Calculated properties

With harmonic transition-state theory on RPBE//rev-vdW-DF2, we obtain for the reaction Si2H6* → 2 SiH3* on Ni/Si-terminated NiSi(111) precovered with 2.6 Si per nm² (1.16 nm² cell) (remark: the reactant is unbound in this method, so this means little) a log10 of the forward rate constant in s⁻¹ at 200 °C of -0.7, a log10 of the forward rate constant in s⁻¹ at 300 °C of 1.2 and a log10 of the forward rate constant in s⁻¹ at 400 °C of 2.6. Calculations on the reaction Ti(N(CH3)2)2(NH3)Cl* → Ti(N(CH3)2)2(HCl)(NH2)* on N/Ti-terminated TiN(100) with harmonic transition-state theory on optB88-vdW//rev-vdW-DF2 (remark: the same calculation in rev-vdW-DF2 missed its lab check on barriers) yield a log10 of the forward rate constant in s⁻¹ at 200 °C of -2.8, a log10 of the forward rate constant in s⁻¹ at 300 °C of 0.1 and a log10 of the forward rate constant in s⁻¹ at 400 °C of 2.2. With harmonic transition-state theory on RPBE//rev-vdW-DF2, we obtain for the reaction Ir(acac)(CO)2* → Ir(CH3C(O)CC(CH3)O)(CO)2* + H* on Ir(111) precovered with 5.0 O per nm² (1.61 nm² cell, acac: acetylacetonate) a log10 of the forward rate constant in s⁻¹ at 200 °C of -6.1, a log10 of the forward rate constant in s⁻¹ at 300 °C of -2.9, a log10 of the forward rate constant in s⁻¹ at 400 °C of -0.6, a log10 of the reverse rate coefficient in s⁻¹ per surface site at 300 °C, for unit coverages of the reacting species of -2.3 and a log10 of the reactive sticking coefficient at 300 °C, neglecting site blocking by the layer of -19.3. With harmonic transition-state theory on optB88-vdW//rev-vdW-DF2, we obtain for the reaction of adsorbed SiH₄ with adsorbed F to give adsorbed SiH₃ and HF on the Si-terminated hexagonal MoSi₂(101̄1) surface (remark: the same calculation in rev-vdW-DF2 missed its lab check on barriers) a log10(kf/s⁻¹) at 200 °C, per site at unit coverages of -7.3, a log10(kf/s⁻¹) at 300 °C, per site at unit coverages of -4.0, a log10(kf/s⁻¹) at 400 °C, per site at unit coverages of -1.7 and a log10 of the reverse rate coefficient in s⁻¹ per surface site at 300 °C, for unit coverages of the reacting species of 2.4. With harmonic transition-state theory on rev-vdW-DF2, we obtain for SiI₃N(C(CH₃)(NCH(CH₃)₂))(CH(CH₃)₂)* → iPr-amd* + SiI₃* on the Si-terminated CoSi₂(111) surface (iPr-amd: N,N'-diisopropylacetamidinate) (remark: this method missed its lab check on barriers; a lower, chelated state may have been missed) a log10 of the forward rate constant in s⁻¹ at 200 °C of -8.8, a log10 of the forward rate constant in s⁻¹ at 300 °C of -5.1 and a log10 of the forward rate constant in s⁻¹ at 400 °C of -2.5. Calculations on cyclo[CH₂CH₂CH₂CH₂CH₂CH₂CHCH]* + * → cyclo[CH₂CH₂CH₂CHCH₂CH₂CHCH]* + H* over Ru(0001) with harmonic transition-state theory on RPBE//rev-vdW-DF2 yield a log10 of the forward rate constant in s⁻¹ at 200 °C of -1.0, a log10 of the forward rate constant in s⁻¹ at 300 °C of 1.3, a log10 of the forward rate constant in s⁻¹ at 400 °C of 3.0, a log10 of the reverse rate coefficient in s⁻¹ per surface site at 300 °C, for unit coverages of the reacting species of 6.1 and a log10 of the reaction probability per gas-surface collision at 300 °C of -14.0. Calculations on the elementary step CH₃CH₂OH* + * → CH₂CH₂OH* + H* on Mo(110) with harmonic transition-state theory on r2SCAN+rVV10//rev-vdW-DF2 (remark: the same calculation in rev-vdW-DF2 missed its lab check on barriers) yield a log10 of the forward rate constant in s⁻¹ at 200 °C of 7.0, a log10 of the forward rate constant in s⁻¹ at 300 °C of 7.9, a log10 of the forward rate constant in s⁻¹ at 400 °C of 8.5, a log10 of the reverse rate coefficient in s⁻¹ per surface site at 300 °C, for unit coverages of the reacting species of 1.9 and a log10 of the reaction probability per gas-surface collision at 300 °C of -0.2. Calculations on the reaction TiBr4* → TiBr3* + Br* on Si-terminated C54-TiSi2(111) precovered with 17.6 Ti per nm² (1.36 nm² cell) with harmonic transition-state theory on RPBE//rev-vdW-DF2 (remark: the program warned about an electronic state; it may split as it lands; may be too fast, as any rise to the separated fragments isn't counted) yield a log10 of the forward rate constant in s⁻¹ at 200 °C of 12.6, a log10 of the forward rate constant in s⁻¹ at 300 °C of 12.6 and a log10 of the forward rate constant in s⁻¹ at 400 °C of 12.6. With harmonic transition-state theory on rev-vdW-DF2, we obtain for the reaction CH₃CH₂CH(a) → CH₃CH₂C(a) + H(a) on IrSi(011), Si termination, b < a < c axis convention (remark: this method missed its lab check on barriers) a log10 of the forward rate constant in s⁻¹ at 200 °C of 2.6, a log10 of the forward rate constant in s⁻¹ at 300 °C of 4.5, a log10 of the forward rate constant in s⁻¹ at 400 °C of 5.8 and a log10 of the reverse rate coefficient in s⁻¹ per surface site at 300 °C, for unit coverages of the reacting species of 7.8. With harmonic transition-state theory on r2SCAN+rVV10//rev-vdW-DF2, we obtain for the reaction HMe-amd* → Me-amd* + H* on Al-terminated θ-CuAl2(001) (HMe-amd: N,N'-dimethylacetamidine, Me-amd: N,N'-dimethylacetamidinate) (remark: the same calculation in rev-vdW-DF2 missed its lab check on barriers) a log10 of the forward rate constant in s⁻¹ at 200 °C of 3.9, a log10 of the forward rate constant in s⁻¹ at 300 °C of 5.7, a log10 of the forward rate constant in s⁻¹ at 400 °C of 7.0, a log10 of the reverse rate coefficient in s⁻¹ per surface site at 300 °C, for unit coverages of the reacting species of 3.1 and a log10 of the reaction probability per gas-surface collision at 300 °C of 0.0. With harmonic transition-state theory on optB88-vdW//rev-vdW-DF2, we obtain for the reaction CH2NCH* → CH2N* + CH* on Ru/Si-terminated CsCl-type RuSi(110) (remark: the same calculation in rev-vdW-DF2 missed its lab check on barriers) a log10 of the forward rate constant in s⁻¹ at 200 °C of 2.2, a log10 of the forward rate constant in s⁻¹ at 300 °C of 4.0, a log10 of the forward rate constant in s⁻¹ at 400 °C of 5.3 and a log10 of the reverse rate coefficient in s⁻¹ per surface site at 300 °C, for unit coverages of the reacting species of 0.1. Calculations on AlHF₂* → AlF₂* + H* on Al/Rh-terminated RhAl(110) with harmonic transition-state theory on optB88-vdW//rev-vdW-DF2 (remark: the same calculation in rev-vdW-DF2 missed its lab check on barriers) yield a log10 of the forward rate constant in s⁻¹ at 200 °C of 13.0, a log10 of the forward rate constant in s⁻¹ at 300 °C of 13.0, a log10 of the forward rate constant in s⁻¹ at 400 °C of 13.0, a log10 of the reverse rate coefficient in s⁻¹ per surface site at 300 °C, for unit coverages of the reacting species of 12.8 and a log10 of the reaction probability per gas-surface collision at 300 °C of 0.0. With harmonic transition-state theory on RPBE//rev-vdW-DF2, we obtain for the reaction AlH(CH3)2Cl* + CoCl* → Al(CH3)2Cl* + CoHCl* on Al/Co-terminated CoAl(110) (remark: the program warned about an electronic state; the path may rise further; only an estimate, as no saddle converged) a log10(kf/s⁻¹) at 200 °C, per site at unit coverages of -1.2, a log10(kf/s⁻¹) at 300 °C, per site at unit coverages of 1.0, a log10(kf/s⁻¹) at 400 °C, per site at unit coverages of 2.5 and a log10 of the reverse rate coefficient in s⁻¹ per surface site at 300 °C, for unit coverages of the reacting species of 1.0. With harmonic transition-state theory on rev-vdW-DF2, we obtain for the reaction HMe-amd* → Me-amd* + H* on Si-terminated MnP-type RhSi(011) (axes b < a < c) (HMe-amd: N,N'-dimethylacetamidine, Me-amd: N,N'-dimethylacetamidinate) (remark: this method missed its lab check on barriers) a log10 of the forward rate constant in s⁻¹ at 200 °C of 6.4, a log10 of the forward rate constant in s⁻¹ at 300 °C of 7.4, a log10 of the forward rate constant in s⁻¹ at 400 °C of 8.1, a log10 of the reverse rate coefficient in s⁻¹ per surface site at 300 °C, for unit coverages of the reacting species of 6.4 and a log10 of the reaction probability per gas-surface collision at 300 °C of 0.0. With harmonic transition-state theory on optB88-vdW//rev-vdW-DF2, we obtain for NbCl₂* → NbCl* + Cl* on the Si-terminated NbSi₂(101̄2) surface (remark: the same calculation in rev-vdW-DF2 missed its lab check on barriers; the surface itself rearranges; the saddle has no imaginary mode on a rigid slab) a log10 of the forward rate constant in s⁻¹ at 200 °C of 10.2, a log10 of the forward rate constant in s⁻¹ at 300 °C of 10.7 and a log10 of the forward rate constant in s⁻¹ at 400 °C of 11.2. With harmonic transition-state theory on RPBE//rev-vdW-DF2, we obtain for PO* → O* + P* on Co/Si-terminated CoSi(100) a log10 of the forward rate constant in s⁻¹ at 200 °C of 10.5, a log10 of the forward rate constant in s⁻¹ at 300 °C of 10.9, a log10 of the forward rate constant in s⁻¹ at 400 °C of 11.2 and a log10 of the reverse rate coefficient in s⁻¹ per surface site at 300 °C, for unit coverages of the reacting species of 9.8. With harmonic transition-state theory on r2SCAN+rVV10//rev-vdW-DF2, we obtain for the elementary step CHCOH* + * → COH* + CH* on Rh(111) (remark: the same calculation in rev-vdW-DF2 missed its lab check on barriers; no saddle, as the path falls straight to the products; the slab's lower magnetic state isn't used) a log10 of the forward rate constant in s⁻¹ at 200 °C of 8.8, a log10 of the forward rate constant in s⁻¹ at 300 °C of 9.4, a log10 of the forward rate constant in s⁻¹ at 400 °C of 9.9, a log10 of the reverse rate coefficient in s⁻¹ per surface site at 300 °C, for unit coverages of the reacting species of 2.5 and a log10 of the reaction probability per gas-surface collision at 300 °C of 0.0. Calculations on the elementary step SiF₃CH₃* + * → SiF₂CH₃* + F* on W(110) with harmonic transition-state theory on optB88-vdW//rev-vdW-DF2 (remark: the same calculation in rev-vdW-DF2 missed its lab check on barriers; DFT didn't follow the whole path) yield a log10 of the forward rate constant in s⁻¹ at 200 °C of 7.9, a log10 of the forward rate constant in s⁻¹ at 300 °C of 8.6, a log10 of the forward rate constant in s⁻¹ at 400 °C of 9.0, a log10 of the reverse rate coefficient in s⁻¹ per surface site at 300 °C, for unit coverages of the reacting species of 4.5 and a log10 of the reaction probability per gas-surface collision at 300 °C of -3.7. With harmonic transition-state theory on RPBE//rev-vdW-DF2, we obtain for the reaction CH3C(O)CHCCH2* → CH3CCHCCH2* + O* on Si-terminated PtSi(011) (axes b < a < c) a log10 of the forward rate constant in s⁻¹ at 200 °C of -3.3, a log10 of the forward rate constant in s⁻¹ at 300 °C of -0.5, a log10 of the forward rate constant in s⁻¹ at 400 °C of 1.4 and a log10 of the reaction probability per gas-surface collision at 300 °C of -1.4. With harmonic transition-state theory on r2SCAN+rVV10//rev-vdW-DF2, we obtain for the reaction Sc(MeCp)2* → Sc(MeCp)* + (MeCp)* on Al/Sc-terminated Al3Sc(111) (remark: the same calculation in rev-vdW-DF2 missed its lab check on barriers; DFT didn't follow the whole path) a log10 of the forward rate constant in s⁻¹ at 200 °C of 6.4, a log10 of the forward rate constant in s⁻¹ at 300 °C of 7.6, a log10 of the forward rate constant in s⁻¹ at 400 °C of 8.4 and a log10 of the reverse rate coefficient in s⁻¹ per surface site at 300 °C, for unit coverages of the reacting species of 6.2. Calculations on the dissociation of adsorbed Hf(HN(CH₃)₂)(NH₂) into adsorbed Hf(NH₂) and adsorbed HN(CH₃)₂ on Hf/N-terminated HfN(100) with harmonic transition-state theory on rev-vdW-DF2 (remark: this method missed its lab check on barriers; the program warned about an electronic state; no saddle, as the path falls straight to the products) yield a log10 of the forward rate constant in s⁻¹ at 200 °C of 3.8, a log10 of the forward rate constant in s⁻¹ at 300 °C of 5.1, a log10 of the forward rate constant in s⁻¹ at 400 °C of 6.1 and a log10 of the reverse rate coefficient in s⁻¹ per surface site at 300 °C, for unit coverages of the reacting species of 6.9. With harmonic transition-state theory on optB88-vdW//rev-vdW-DF2, we obtain for the reaction Ti(N(CH3)2)2Cl2* + Al(N(CH3)2)2* → Al(N(CH3)2)2Cl* + Ti(N(CH3)2)2Cl* on Al-terminated γ-TiAl(110) (remark: the same calculation in rev-vdW-DF2 missed its lab check on barriers; close to its periodic image, so may depend on the cell's size; a lower minimum lies just before the saddle) a log10(kf/s⁻¹) at 200 °C, per site at unit coverages of 8.2, a log10(kf/s⁻¹) at 300 °C, per site at unit coverages of 9.1 and a log10(kf/s⁻¹) at 400 °C, per site at unit coverages of 9.7. Calculations on the fragmentation of surface-bound MoO(NH₂)Cl₄ into surface-bound MoOCl₄ and NH₂ on the (001) face of beta-Mo₂N terminated by molybdenum and nitrogen with harmonic transition-state theory on rev-vdW-DF2 (remark: this method missed its lab check on barriers; the barrier may be too low, as DFT didn't follow the whole path) yield a log10 of the forward rate constant in s⁻¹ at 200 °C of 8.2, a log10 of the forward rate constant in s⁻¹ at 300 °C of 9.0, a log10 of the forward rate constant in s⁻¹ at 400 °C of 9.5 and a log10 of the reverse rate coefficient in s⁻¹ per surface site at 300 °C, for unit coverages of the reacting species of -7.3. With harmonic transition-state theory on RPBE//rev-vdW-DF2, we obtain for CH₃CHC* → CH₂CHC* + H* on the Si-terminated Mo₃Si(110) surface a log10 of the forward rate constant in s⁻¹ at 200 °C of 3.0, a log10 of the forward rate constant in s⁻¹ at 300 °C of 4.7, a log10 of the forward rate constant in s⁻¹ at 400 °C of 6.0 and a log10 of the reverse rate coefficient in s⁻¹ per surface site at 300 °C, for unit coverages of the reacting species of 8.8.